Calculations on V5InBC (Imm2) with MACE-MPA-0 (machine-learned potential) yield an E_f of -0.2 eV/atom.
Calculations on a Nb-on-Zr substitution (12-fold site) in Zr6SiSb2 (P31m) (1 out of 18) with r2SCAN yield a lattice parameter a of 7.543 Å, a c-axis lattice parameter of 3.934 Å, an average bond length at the dopant site (12 nearest neighbors) of 3.079 Å and a ΔV_atom/V_atom of -0.904 %.